Simulation summary

## (110)-oriented SnGe₃ surface (space group Pmm2, orthorhombic), d_slab = 3.5 Å, hydrogen termination
DFT-PBEsol results
CBM depth below vacuum: 3.18 eV

## ZrSn2S4Se2 (space group C2/m), sheet, 1 layer
HSE06+D3 results
calculated band-gap energy: 1.49 eV